DFT results

CoCl2(ads) → CoCl(ads) + Cl(ads) on Si-terminated CoSi2(111), CH3-precovered at 5.4 nm⁻², 1.12 nm² cell; rev-vdW-DF2 (remark: the saddle has no imaginary mode on a rigid slab; the surface itself rearranges); Co-Cl bond length in the transition state (breaking bond) 3.53 Å; net atomic Bader charges summed over the adsorbate in the transition state -1.50 e; ZPE correction to the forward barrier -0.01 eV